barium ditelluride (space group I4/mcm) by r²SCAN+rVV10 => minimum anti-site pair energy 3.44 eV
Mg₂ZnS₃ (space group Cc) by evGW0 from r²SCAN => smallest direct gap from eigenvalue self-consistent GW0 5.10 eV